Computed values

GaAlTeSe2 [Cm] by rVV10 -> calculated band gap 0.00 eV
Ba2Er2O5 [C2/m], +2.25% biaxial strain in the (010) plane by GGA-PBEsol -> calculated band gap 0.52 eV
wurtzite BAs, under uniaxial strain of -4.5% in the [0001] direction by GFN1-xTB (tight binding) -> calculated band gap 2.21 eV; vs expt.: unstrained BAs (zincblende, F-43m): band gap 1.82 eV
GeBi2SeTe3 [R3m], +2.4% isotropic strain within the (11-20) plane by LDA -> energy relative to the unstrained cell 8.311 meV/atom, mean in-plane stress, positive in tension 1.785 GPa
Zr2N2Te [P63/mmc], at 15 GPa by GGA-PBEsol -> lowest optical phonon at the zone centre (negative if imaginary) 88.39 cm⁻¹
Ir2Ti2Ca [I4/mmm] by MACE-MPA-0 (machine-learned potential) -> shear modulus (Hill average) 35.10 GPa, Young's modulus (Hill average) 95.64 GPa, elastic constant C11 154.4 GPa, elastic constant C12 90.43 GPa, elastic constant C13 98.69 GPa, elastic constant C33 160.3 GPa
TiRuAl2 [F-43m] by HSE -> elastic constant C44 130.6 GPa, Poisson's ratio (Hill average) 0.344
Zn2LaBaSi2 [P-3m1], +2% isotropic strain within the (0001) plane by HSE -> volume 25.5 Å³/atom
AlPdTe4 [C2/m], -2.4% equibiaxial strain in (001), other strain components zero by r²SCAN (remark: without LO-TO splitting) -> highest zone-center phonon frequency 294 cm-1
Nb2Pd2LiAg [Amm2] by r²SCAN -> formation energy 0.04 eV/atom
RhMo [P2_1/m], at the lattice parameters of TaRh by HSE -> calculated band gap 0.00 eV; vs expt.: unstrained RhMo (phase not stated): band gap 0 eV (a metal, no gap)
LaBrI2 [P21/m] by PET-OMat-S (machine-learned potential) -> volume 37.8 Å³/atom
V5Ta [Cmmm] by PBEsol+SOC -> density of states within about 0.2 eV of the Fermi level 1.629 states/eV per atom
Pt3V [Pm-3m], +2% strain along [111], no Poisson relaxation by GGA-PBEsol (remark: doubtful) -> mean Fermi velocity 2.441 10⁵ m/s
HfZnN2 [R-3m] by PET-OMat-S (machine-learned potential) -> bulk modulus 163 GPa
Ti5MoN6 [P-3m1] by HISS -> calculated band gap 0.00 eV
Cd4SSe2Te [R3m], +2% biaxial strain in the (10-10) plane by HSE -> volume 30.2 Å³/atom
Ge3S2Se4 [P-3m1] by BEEF-vdW -> volume 24.4 Å³/atom
Sn3Fe4 [I4/mmm] by GGA-PBEsol -> density of states within about 0.2 eV of the Fermi level 0.817 states/eV per atom, spin polarisation near the Fermi level -33.91 %, largest spin moment on one atom 2.415 μB
SnWSe3Te [P3m1] by HSE (remark: doubtful: it includes the strain energy of another functional's geometry) -> formation energy -0.15 eV/atom
RhV5Si2 [P-4m2], at the lattice parameters of V5RhGa2 by GGA-PBEsol -> resistivity from phonons at 300 K (in the basal plane) 46.22 μΩ cm, resistivity from phonons at 300 K (along c) 47.61 μΩ cm, electron-phonon coupling constant λ 0.585, electrons' mean free path at 300 K 2.533 nm
In2Te3 [I4_1md] by LDA -> lowest optical phonon at the zone centre (negative if imaginary) 22.23 cm⁻¹
TiZrSi [I4/mmm] by GGA-PBEsol -> volume 17.1 Å³/atom
SnCdS3 [R-3] by r²SCAN+D3(BJ) (remark: without LO-TO splitting) -> highest zone-center phonon frequency 348 cm-1